Computed values

HfGeTe (P4/nmm, tetragonal) was studied in r2SCAN, where its bulk modulus B equals 95 GPa.
Within r2SCAN, a (10-11)-oriented surface of niccolite (nickel monoarsenide) (without spin polarization) is found to have a work function of 4.9 eV.
Within r2SCAN, Mo4Ni6AlSi (R-3m, rhombohedral) (remark: the magnetic order is undecided) is found to have a maximum atomic magnetic moment μ_max of 0.34 Bohr magnetons, a J_s of 0.18 T, an abs(P(E_F)) of 3 % and an energy advantage of parallel spin alignment over the best alternative arrangement of 0.0 meV per magnetic atom.
Fe4Pd4B (I4/mmm, tetragonal) was studied in r2SCAN, where its volume per atom equals 13 Å³/atom.